Simulation summary

- Fe$_4$CoTe$_4$ (Pmm2): r²SCAN calculated minimum vertical gap between the valence and conduction bands 0.51 eV
- Cd$_2$MgTe$_3$ (Cc): HSE06 calculated minimum vertical gap between the valence and conduction bands 2.15 eV
- TaIrO$_4$ (P2$_1$2$_1$2): r²SCANh calculated minimum vertical gap between the valence and conduction bands 2.63 eV, bandgap calculated with spin–orbit coupling (SOC) 2.27 eV, volumetric mass density 11.03 g/cc, energy relative to competing phases 76 meV atom⁻¹
- NbZr$_4$N$_7$ (C2/m): HSE06 calculated minimum vertical gap between the valence and conduction bands 0.96 eV, volumetric mass density 6.59 g/cc
- columbite-type V$_2$NiO$_6$ (Pbcn): r²SCAN+U calculated minimum vertical gap between the valence and conduction bands 2.31 eV
- WHfLi$_2$N$_4$ (Pc): HSE06 calculated minimum vertical gap between the valence and conduction bands 3.23 eV, bandgap calculated with spin–orbit coupling (SOC) 2.78 eV
- NaGa3Se5 (P21/c): HSE06 calculated minimum vertical gap between the valence and conduction bands 2.66 eV
- PtGe$_2$O$_6$ (P4$_2$/mnm): HSE06 calculated minimum vertical gap between the valence and conduction bands 3.37 eV
- ZnCN2 (I-4m2): HSE06 calculated minimum vertical gap between the valence and conduction bands 4.99 eV
- HgMgSeS (R3m): r²SCAN+rVV10 calculated minimum vertical gap between the valence and conduction bands 0.75 eV
- TlAlF6 (Fm-3m): HSE06 calculated minimum vertical gap between the valence and conduction bands 5.34 eV, bandgap calculated with spin–orbit coupling (SOC) 5.35 eV
- ilmenite-type ZnGeO$_3$ (R$\bar{3}$): HSE06 calculated minimum vertical gap between the valence and conduction bands 4.64 eV, volumetric mass density 6.25 g/cc, energy relative to competing phases 37 meV atom⁻¹
- Hf$_2$LuCs$_3$Ge$_3$TeO$_{16}$ (Cm): r²SCANh calculated minimum vertical gap between the valence and conduction bands 5.01 eV, volumetric mass density 4.61 g/cc, energy relative to competing phases 29 meV atom⁻¹
- Ta$_2$Ca$_3$O$_8$ (I4$_1$/a): HSE06 calculated minimum vertical gap between the valence and conduction bands 5.87 eV
- Ta$_2$Zr$_2$O$_9$ (Pm): HSE06 calculated minimum vertical gap between the valence and conduction bands 4.63 eV, energy relative to competing phases 14 meV atom⁻¹
- AlBN2 (P-4m2): HSE06 calculated minimum vertical gap between the valence and conduction bands 4.38 eV, volumetric mass density 3.42 g/cc, energy relative to competing phases 389 meV atom⁻¹